Calculated properties

C on O's site next to La on Zr's site in HfZrO4 in Pc (polar orthorhombic phase, Hf and Zr in alternate (001) planes, charge 0, spin 1/2, on the O site with 1 Hf and 2 Zr at a mean 2.11 Å, about C1 symmetry, nucleus: Zr with 7 O at 2.00 to 2.45 Å and 1 C at 2.18 Å, 2.18 Å from the atom with the most spin) was studied in PBEsol on HSE06 geometries (remark: the isotropic part is numerically unsure by about 3 MHz; the isotropic part lacks core polarization), where its isotropic ⁹¹Zr hyperfine coupling a equals -8.95 MHz.

A Rh$_{Zr}$ center in monoclinic ZrO$_2$ in P2$_1$/c (charge 0, spin 1/2, about C1 symmetry, nucleus: Zr with 7 O at 2.06 to 2.28 Å, 3.41 Å from the atom with the most spin) was studied in PBEsol on HSE06 geometries (remark: hardly checked against measurements for such a metal; the isotropic part is numerically unsure by about 3 MHz; the isotropic part lacks core polarization), where its isotropic ⁹¹Zr hyperfine coupling a equals -7.33 MHz.